Simulation summary

Calculations on a Ga atom (bonded to 4 O at 1.85 to 1.92 Å) in amorphous In-Ga-Zn oxide (In:Ga:Zn = 1:3:2) (defect-free, quenched sample 8) with LAK on r2SCAN geometries (remark: such values missed their lab check; a learned potential made the glass) yield a C_Q(⁷¹Ga) of -16.7 MHz.